Calculated properties

RhIr₂Mg₆ (space group P3̄m1, no. 164); hybrid DFT (HSE06); ΔHf -0.42 eV/atom
PbBaI (space group R3̄m, no. 166), +3% uniaxial strain along [11-20], other dimensions held; MACE-MPA-0+D3(BJ) (machine-learned potential) (remark: without LO-TO splitting); highest Γ-point phonon frequency 110 cm⁻¹
Rh₂LaSi₂P (space group I4/mmm, no. 139); DFT (r2SCAN) (remark: without LO-TO splitting); highest Γ-point phonon frequency 446 cm⁻¹
ZnLiGe (space group F4̄3m, no. 216); r2SCAN+SOC; mean density of states in a window of roughly ±0.2 eV centred on EF 0.344 states/eV per atom; mean carrier speed at the Fermi energy 11.03 10⁵ m/s